Calculated properties

crystal  system  theory  remark  result
first TS in the Si-O bond-breaking reaction of OH⁻(aq) with the SiO2 model cluster SiF3-OSi(OH)3  6 further explicit waters, etchant at 1 mol/L, associative path; at this point: Si-O forms  B3LYP-D4/C-PCM  -  Si-O distance (bond to the leaving group) 1.576 Å; magnitude of the imaginary frequency 52 cm-1; Si-O distance (forming bond) 2.809 Å; angle between the forming bond and the bond to the leaving group 80 degrees
first transition state in the aqueous cleavage of the Si-O bond of Si(OH)3-OC(O)CH3 (a cluster model of deposited SiO2) by water  3 further explicit waters, in pure water, associative path; at this point: Si-O forms  B3LYP-D4/C-PCM  -  Si-O distance (bond to the leaving group) 1.747 Å; magnitude of the imaginary frequency 127 cm-1; Si-O distance (forming bond) 2.241 Å; angle between the forming bond and the bond to the leaving group 177 degrees
the first transition state in the aqueous cleavage of the Si-O bond of Si(CH2CH2CF3)(CH3)2-OSiH3 (a cluster model of a silylated oxide or low-k film) by HF  3 further explicit waters, etchant at 1 mol/L, associative path; at this point: Si-F forms and 2 H transfers  B3LYP-D4/C-PCM  -  Si-O distance (bond to the leaving group) 1.824 Å; magnitude of the imaginary frequency 336 cm-1; Si-F distance (forming bond) 1.996 Å; angle between the forming bond and the bond to the leaving group 171 degrees
intermediate minimum on the reaction profile for Si–O scission by OH⁻ in the water-solvated SiO2 model cluster Si(OSiH3)F2-OSiH3  4 further explicit waters, etchant at 1 mol/L, associative path; at this point: adduct  B3LYP-D4/C-PCM  -  Si-O distance (bond to the leaving group) 1.684 Å
second transition state in the aqueous cleavage of the Si-O bond of Si(OH)3-OSi(NH2)3 (a cluster model of silicon oxynitride) by OH⁻  3 further explicit waters, etchant at 1 mol/L, associative path; at this point: Si-O breaks  B3LYP-D4/C-PCM  -  Si-O distance (bond to the leaving group) 2.253 Å; magnitude of the imaginary frequency 178 cm-1
second intermediate in the aqueous cleavage of the Si-O bond of Si(NH2)3-OSiH3 (a cluster model of silicon oxynitride) by HF with HCl  3 further explicit waters, etchant at 1 mol/L, its parts already together, associative path; at this point: adduct  B3LYP-D4/C-PCM  -  Si-O distance (bond to the leaving group) 1.713 Å; Si-F distance (new bond) 1.712 Å; angle between the new bond and the bond to the leaving group 93 degrees
transition state for gas-phase ligand exchange between TaH3(CH3O)2 and SiH4 to give TaH4(CH3O) and SiH3OCH3  singlet PES  ωB97X-D3(BJ)  -  Si-O distance (forming bond) 1.85 Å; Si-O Mayer bond order (forming bond) 0.58
TS3 structure on the aqueous-phase pathway for Si–O scission of SiF3-OSiH3 (a molecular model of SiO2) by the OH⁻ anion  6 further explicit waters, etchant at 1 mol/L, associative path; at this point: 2 H transfers  B3LYP-D4/C-PCM  -  Si-O distance (bond to the leaving group) 1.783 Å; magnitude of the imaginary frequency 744 cm-1
first transition state in the aqueous cleavage of the Si-O bond of SiF3-OGa(OH)2(H2O) (a cluster model of a silicate of Ga) by H3PO4  3 further explicit waters, etchant at 1 mol/L, associative path; at this point: Si-O forms  B3LYP-D4/C-PCM  -  Si-O distance (bond to the leaving group) 1.585 Å; magnitude of the imaginary frequency 152 cm-1; Si-O distance (forming bond) 2.257 Å; angle between the forming bond and the bond to the leaving group 88 degrees
first intermediate in the aqueous cleavage of the Si-O bond of SiF-O at a corner of the cube Si8O12, whose other corners bear H (a cluster model of SiO2) by HF  3 further explicit waters, etchant at 1 mol/L, associative path; at this point: adduct  B3LYP-D4/C-PCM  -  Si-O distance (bond to the leaving group) 1.666 Å
Si(OCH3)4 + CH3CH2OH → Si(OCH2CH3)(OCH3)3 + CH3OH protolysis transition state in the gas phase  singlet PES  ωB97X-D3(BJ)  -  Si-O distance (breaking bond) 1.87 Å; Si-O Mayer bond order (breaking bond) 0.75; H-O distance (breaking bond) 1.13 Å; H-O Mayer bond order (breaking bond) 0.56; Si-O distance (forming bond) 1.84 Å; Si-O Mayer bond order (forming bond) 0.72
first transition state in the aqueous cleavage of the Si-O bond of Si(CH3)2-O in the ring Si(CH3)2O(SiH2O) (a cluster model of a low-k organosilicate) by water  3 further explicit waters, in pure water, associative path; at this point: Si-O forms  B3LYP-D4/C-PCM  -  Si-O distance (bond to the leaving group) 1.735 Å; magnitude of the imaginary frequency 66 cm-1; Si-O distance (forming bond) 2.776 Å; angle between the forming bond and the bond to the leaving group 163 degrees
SiH(GeH3)2-OH (solvent: water)  initial state, bond at the dash not yet attacked  B3LYP-D4/C-PCM  -  Si-O distance (bond to the leaving group) 1.675 Å
second intermediate in the aqueous cleavage of the Si-O bond of SiF3-OTi(OH)3 (a cluster model of a silicate of Ti) by HF with H3O⁺  3 further explicit waters, etchant at 1 mol/L, its parts already together, associative path; at this point: adduct  B3LYP-D4/C-PCM  -  Si-O distance (bond to the leaving group) 1.766 Å
first intermediate in the aqueous cleavage of the Si-O bond of Si(OH)3-OAs(OH)2 (a cluster model of arsenic-doped oxide) by H2F3⁻  3 further explicit waters, etchant at 1 mol/L, associative path; at this point: adduct  B3LYP-D4/C-PCM  -  Si-O distance (bond to the leaving group) 1.719 Å; Si-F distance (new bond) 1.753 Å; angle between the new bond and the bond to the leaving group 176 degrees
second transition state for cleavage of the Si–O bond in the SiO2 cluster model Si(OH)3-OSi(OSiH3)3 by HF2⁻ in water  3 further explicit waters, etchant at 1 mol/L, associative path; at this point: H transfer  B3LYP-D4/C-PCM  -  Si-O distance (bond to the leaving group) 1.913 Å; magnitude of the imaginary frequency 120 cm-1
the fourth transition state in the aqueous cleavage of the Si-O bond of SiF3-OHf(OH)3 (a cluster model of a silicate of Hf) by HF2⁻  3 further explicit waters, etchant at 1 mol/L, associative path; at this point: Si-O breaks  B3LYP-D4/C-PCM  -  Si-O distance (bond to the leaving group) 3.172 Å; magnitude of the imaginary frequency 84 cm-1
first intermediate in the aqueous cleavage of the Si-O bond of Si-OH at a corner of the cage Si4O6, whose other corners bear H (a cluster model of SiO2) by OH⁻  3 further explicit waters, etchant at 1 mol/L, associative path; at this point: adduct  B3LYP-D4/C-PCM  -  Si-O distance (bond to the leaving group) 1.735 Å
third intermediate (INT3) in the aqueous cleavage of the Si-O bond of SiF3-OSiH3, a cluster model of SiO2, by the HF2⁻ anion  2 further explicit waters, etchant at 1 mol/L, associative path; at this point: adduct  B3LYP-D4/C-PCM  -  Si-O distance (bond to the leaving group) 1.910 Å
second transition state for Si–O bond cleavage by aqueous F⁻ in the SiO2 cluster model SiF3-OSiH3  4 further explicit waters, etchant at 1 mol/L, associative path; at this point: Si-O forms  B3LYP-D4/C-PCM  -  Si-O distance (bond to the leaving group) 1.682 Å; magnitude of the imaginary frequency 69 cm-1; Si-O distance (forming bond) 2.859 Å; angle between the forming bond and the bond to the leaving group 76 degrees
transition state of the gas-phase ligand exchange SiH2(OCH3)2 + SiH4 → SiH3OCH3 + SiH3OCH3  singlet PES  ωB97X-D3(BJ)  -  Si-O distance (breaking bond) 1.74 Å; Si-O Mayer bond order (breaking bond) 0.76; Si-H distance (breaking bond) 1.63 Å; Si-H Mayer bond order (breaking bond) 0.56; Si-H distance (forming bond) 1.79 Å; Si-H Mayer bond order (forming bond) 0.37
the second intermediate in the aqueous cleavage of the Si-O bond of Si(CH3)F2-OSiH3 (a cluster model of a low-k organosilicate) by HF with H3O⁺  3 further explicit waters, etchant at 1 mol/L, its parts already together, associative path; at this point: adduct  B3LYP-D4/C-PCM  -  Si-O distance (bond to the leaving group) 1.992 Å
the intermediate in the aqueous cleavage of the Si-O bond of Si(OH)3-OPO(OH)2 (a cluster model of phosphosilicate glass) by water (helped by NH3)  3 further explicit waters, etchant at 1 mol/L, associative path; at this point: adduct  B3LYP-D4/C-PCM  -  Si-O distance (bond to the leaving group) 1.827 Å
intermediate minimum on the reaction profile for Si–O scission by OH⁻ in the water-solvated SiO2 model cluster Si(OSiH3)(OH)2-OSiH3  no further explicit waters, etchant at 1 mol/L, associative path; at this point: adduct  B3LYP-D4/C-PCM  -  Si-O distance (bond to the leaving group) 1.784 Å
the third transition state in the aqueous cleavage of the Si-O bond of Si(NH2)(OH)2-OSiH3 (a cluster model of silicon oxynitride) by HF2⁻ with NH4⁺  3 further explicit waters, etchant at 1 mol/L, its parts already together, associative path; at this point: Si-O breaks  B3LYP-D4/C-PCM  -  Si-O distance (bond to the leaving group) 2.691 Å; magnitude of the imaginary frequency 98 cm-1
intermediate in the aqueous cleavage of the Si-O bond of Si(CH2CH2CF3)(OH)2-OSiH3 (a cluster model of a low-k film or a silane's monolayer) by acid hydrolysis with H3O⁺  3 further explicit waters, etchant at 1 mol/L, associative path; at this point: adduct  B3LYP-D4/C-PCM  -  Si-O distance (bond to the leaving group) 1.965 Å
second transition state in the aqueous cleavage of the Si-O bond of SiF2-O in the ring SiF2O(SiH2O)3 (a cluster model of SiO2) by H3PO4  3 further explicit waters, etchant at 1 mol/L, associative path; at this point: H transfer  B3LYP-D4/C-PCM  a structure keeps a stray imaginary mode  Si-O distance (bond to the leaving group) 1.844 Å; magnitude of the imaginary frequency 31 cm-1
the first transition state in the aqueous cleavage of the Si-O bond of Si(OSiH3)(OH)2-OSiH3 (a cluster model of SiO2) by acid hydrolysis with H3O⁺  1 further explicit water, etchant at 1 mol/L, associative path; at this point: Si-O forms and H transfer  B3LYP-D4/C-PCM  -  Si-O distance (bond to the leaving group) 1.764 Å; magnitude of the imaginary frequency 380 cm-1; Si-O distance (forming bond) 2.146 Å; angle between the forming bond and the bond to the leaving group 178 degrees
the intermediate in the aqueous cleavage of the Si-O bond of Si(OSiH3)F2-OSiH3 (a cluster model of SiO2) by H3PO4  no further explicit waters, etchant at 1 mol/L, associative path; at this point: adduct  B3LYP-D4/C-PCM  -  Si-O distance (bond to the leaving group) 1.666 Å
first TS on the Si–O cleavage pathway for F⁻ attack on the SiO2 model cluster Si(OSiH3)F2-OSiH3 in aqueous solution  no further explicit waters, etchant at 1 mol/L, associative path; at this point: Si-F forms  B3LYP-D4/C-PCM  -  Si-O distance (bond to the leaving group) 1.596 Å; magnitude of the imaginary frequency 87 cm-1; Si-F distance (forming bond) 2.900 Å; angle between the forming bond and the bond to the leaving group 76 degrees
Si(CH3)F2-OSiH3 (solvent: water)  initial state, bond at the dash not yet attacked  B3LYP-D4/C-PCM  -  Si-O distance (bond to the leaving group) 1.605 Å
the second transition state in the aqueous cleavage of the Si-O bond of Si(OH)3-OC2H5 (a cluster model of deposited SiO2) by water (helped by H3PO4)  3 further explicit waters, etchant at 1 mol/L, associative path; at this point: H transfer  B3LYP-D4/C-PCM  -  Si-O distance (bond to the leaving group) 1.927 Å; magnitude of the imaginary frequency 470 cm-1